DFT results

Na3Li3Bi2 (space group P-6m2), (11-20) surface, 13.0 Å film | DFT (PBE) | E_surf 0.30 J/m^2
Hg-Cd compound HgCd (space group R-3m), (11-20) face, 7.1 Å thick layer | SevenNet-0 (machine-learned potential) | E_surf 0.21 J/m^2
zirconium titanium sulfide (ZrTiS4) (space group P21/m), (010) face, 3.7 Å thick layer | PET-OMAD-S (machine-learned potential) | E_surf 0.40 J/m^2
Li-Ag compound LiAg (space group P63/mmc), (10-10) face, 12.7 Å thick layer | PET-MAD-S 1.6 (machine-learned potential) | E_surf 0.75 J/m^2
TiO2 (titanium dioxide) (space group P3121), (10-11) face, 3.9 Å thick layer | Buckingham (force field) | E_surf 0.64 J/m^2 [measured: TiO2 (rutile, P42/mnm): mean surface energy = 2.2 J/m² (anhydrous surface)]
calcium copper phosphide (CaCuP) (space group P63/mmc), (11-20) face, 8.0 Å thick layer | PET-MAD-S 1.6 (machine-learned potential) | E_surf 1.26 J/m^2
α-quartz silica, (0001) face, 9.1 Å thick layer | PET-OMAD-S (machine-learned potential) | E_surf 2.34 J/m^2 [measured: SiO2 (quartz, P3121): mean surface energy = 0.78 J/m² (powder)]
fluorite-type nickel disilicide, (111) face, 15.6 Å thick layer | DFT (PBEsol) | E_surf 1.22 J/m^2